We ran r2SCAN on r2SCAN+rVV10 geometries on a C atom (bonded to 3 H and N; one of 8 alike) of intact adsorbed Zr(NMe2)4 on pristine (0001) facet of β-phase Si3N4 (adsorbed at an areal density of 0.67/nm²) (remark: the surface is metastable, as it has a lower form; partly dissociated, with a bond stretched by over 18%) and found that its ground-state Bader charge of C is 0.44 e, its QTAIM charge of C in the presence of the core hole, including the hole's charge is -0.74 e, its adsorbate's uptake of Bader electrons in response to core ionisation (overstates the charge transfer) is 0.23 and its range of initial-state C 1s core-level shifts among like atoms (max − min) is 0.63 eV.